Calculated properties

monoclinic In2TaNbO8 (indium tantalum niobium oxide) (P2) | r2SCAN | minimum distance from Ta to its nearest neighbors: 1.896 Å | distance from Ta to its farthest first-shell neighbor: 2.129 Å